| Crystal | Space group | Theory | Remark | net spin moment [μB per atom] |
|---|---|---|---|---|
| Ag2PdCl4 (silver palladium chloride) | P21/c, monoclinic | r2SCAN+rVV10 | - | 0.00 |
| NaFe(SO4)2 | C2/m | r2SCAN+U | - | 0.00 |
| YB2C2 | I4/mcm, tetragonal | DFT-PBE | - | 0.00 |
| K2IrBr2F4 | C2/m, monoclinic | DFT-r2SCAN | the magnetic order is undecided | 0.11 |
| RbAuSb | Cmcm | DFT-r2SCAN | - | 0.00 |
| Na2LiBO3 | P-1, triclinic | DFT-r2SCAN | - | 0.00 |
| Cr3F7 (chromium fluoride) | P21/m, monoclinic | r2SCAN+U | - | 0.00 |
| NaRuWO6 (sodium ruthenium tungsten oxide) | F-43m, cubic | DFT-r2SCAN | - | 0.00 |
| TaVN (tantalum vanadium nitride) | P3m1, trigonal | DFT-r2SCAN | - | 0.00 |
| LiLaNi4Si3 (lithium lanthanum nickel silicide) | Cmcm, orthorhombic | DFT-r2SCAN | - | 0.00 |
| NaLiCu2O4 (sodium lithium copper oxide) | Cm, monoclinic | DFT-r2SCAN | - | 0.00 |
| KOCN | Ima2, orthorhombic | DFT-PBE | - | 0.00 |
| BaCoS2 (barium cobalt sulfide) | Cmcm, orthorhombic | DFT-HSE06 | - | 0.00 |
| YbScIr4 | F-43m | DFT-r2SCAN | - | 0.05 |
| Li4Ca(BO3)2 | Pnnm | DFT-r2SCAN | - | 0.00 |
| BiHgS2Cl | P21/m, monoclinic | DFT (LDA) | - | 0.00 |
| Mg-Ru-Cu-Ga compound MgRuCuGa | F-43m, cubic | DFT-r2SCAN | - | 0.00 |
| LaNi4F12 (lanthanum nickel fluoride) | Im-3, cubic | DFT-r2SCAN | - | 0.00 |
| Sc2B3C | Pmm2, orthorhombic | r2SCAN+rVV10 | - | 0.00 |
| PbO (lead oxide) | P4/nmm, tetragonal | DFT-PBE | - | 0.00 |
| Al(OH)F2 | Cmm2, orthorhombic | DFT-r2SCAN | - | 0.00 |
| Mn3GeO6 | R3, rhombohedral | DFT-PBE | - | 0.00 |
| MnHAsO3 | C2/m, monoclinic | r2SCAN+U | - | 0.00 |
| KCuZnF6 (potassium copper zinc fluoride) | R-3, rhombohedral | DFT-r2SCAN | - | 0.00 |